DFT results

At the HSE06 level, the (1 1 0) surface of tetragonal HfZrGa2 intermetallic in I4_1md (t_film = 6.8 Å) shows a work function of 4.50 eV.

At the GGA-PBEsol level, the (0 0 1) surface of monoclinic MgZn2 intermetallic in C2/c (t_film = 7.2 Å) shows a work function of 3.82 eV.

According to rVV10, a sheet of Sn3Se4 in R-3m (1 layer) has a work function of 5.38 eV.

At the GGA-PBEsol level, a (100)-oriented slab of Y4Ru3Ni intermetallic (≈7-Å-thick layer, film plane {110} in the underlying cubic frame, outermost Ni exchanged for Pt) shows a work function of 3.91 eV.

At the vdW-DF-C09 level, P on the S site (P_S) (site 1 of 3) in a sheet of FeNb2S6 (iron niobium sulfide) (site fraction 1/18) (remark: doubtful: the cell's symmetry or starting geometry may have kept it from a lower structure) shows a work function of 5.82 eV.

At the GGA-PBEsol level, the (1 1 0) surface of orthorhombic NbRh intermetallic in Pmma (t_film = 7.8 Å) shows a work function of 4.12 eV.

At the BEEF-vdW level, the (0 0 1) surface of monoclinic IrPtGe2 (iridium platinum germanide) in P2_1/m (t_film = 18.6 Å) shows a work function of 4.72 eV.

According to r²SCAN, the (100) surface of Zr2Rh2In in P4/mbm (3.7 Å film) has a work function of 3.60 eV.

At the GGA-PBEsol level, a (101) film of Zr4GaSi (about 8 Å thick (on the ordered crystal's own axes)) shows a work function of 3.56 eV.

At the GGA-PBEsol level, the (100) surface of CrRu3 in Imm2 (5.3 Å film) shows a work function of 4.57 eV.

According to GGA-PBEsol, the (0 1 0) surface of orthorhombic HfNb11 intermetallic in Cmmm (t_film = 7.0 Å) has a work function of 4.72 eV.

According to LDA, a (100)-oriented slab of MgMnGe (magnesium manganese germanide) (approx. thickness 8 Å, Ga instead of the outermost Mg) has a work function of 4.58 eV.

At the GGA-PBEsol level, the (10-10) surface of trigonal La4Au2Ag3 intermetallic in P-3m1 (t_film = 8.8 Å) shows a work function of 3.15 eV.

According to HSE06, the (1 0 0) surface of tetragonal TiVAs (titanium vanadium arsenide) in P4/nmm (t_film = 7.1 Å) (remark: doubtful) has a work function of 3.99 eV.

According to r2SCAN+D3(BJ)-ATM, the (1 1 0) surface of tetragonal TiTa4Mo5 intermetallic in P4/mmm (t_film = 4.5 Å) has a work function of 4.60 eV.

According to GGA-PBEsol, the (0 0 1) surface of tetragonal Cr3Mn4 intermetallic in I4/mmm (t_film = 9.7 Å) has a work function of 4.22 eV.